First-principles data

With r²SCAN on HSE06 geometries, we obtain for a substitutional Os impurity at the Ti site (OsTi) in rutile titanium dioxide (P4$_{2}$/mnm) (charge 0, spin 1, about D2h symmetry, nucleus: Os with 6 O at 1.95 to 2.01 Å, part of the defect and with the most spin) a spin density integrated over the atom's Voronoi cell of 1.352 electrons. Calculations on Ir on Si's site in 4H-SiC (P63mc) (4H polytype, charge 0, spin 1/2, on the hexagonal site of Si, about Cs symmetry, nucleus: Si with 4 C at 1.88 to 1.89 Å, 3.11 Å from the atom with the most spin) with r²SCAN on HSE06 geometries yield a spin density integrated over the atom's Voronoi cell of 0.025 electrons. With PBEsol on HSE06 geometries, we obtain for a La–H defect pair (La$_{Hf}$–H$_{i}$) in hafnium silicate (I4$_{1}$/amd) (charge +1, spin 1/2, about C1 symmetry, nucleus: Si with 4 O at 1.61 to 1.66 Å, 2.83 Å from the atom with the most spin) (remark: the defect's images may have set the spin's place) a spin density integrated over the atom's Voronoi cell of -0.002 electrons. Calculations on Mg on Hf's site next to Ta on Hf's site in HfO2 (Pca21) (charge 0, spin 1/2, about C1 symmetry, nucleus: Hf with 7 O at 2.01 to 2.24 Å, 2.24 Å from the atom with the most spin) with r²SCAN on HSE06 geometries (remark: this charge is never the stable one; the electron may be partly the host's own) yield a spin density integrated over the atom's Voronoi cell of -0.012 electrons.